DFT results

[r2SCAN+rVV10] amorphous TiO2 with 4.1 OH per nm², bis(ethylcyclopentadienyl)ruthenium adsorbed on a full inhibitor layer of acetylacetone (enol) (bound by Hacac + OH* → C5H7O2* + H2O; 2.0 per nm²), 1.46 nm² cell (remark: one patch of a glass that a learned potential made): closest approach of the molecule's C to any surface H atom = 2.21 Å, vertical distance of the precursor's Ru above the undisturbed layer's highest heavy atom = -0.5 Å, total Bader charge of the adsorbed molecule = 0.03 e
[r2SCAN+rVV10] amorphous Al2O3 with 7.2 OH per nm², dimethylbis(methylcyclopentadienyl)hafnium adsorbed, 2.22 nm² cell (remark: includes a surface proton's move; one patch of a glass that a learned potential made; the slab has a lower form): closest approach of the molecule's C to any surface H atom = 2.23 Å, total Bader charge of the adsorbed molecule = 0.01 e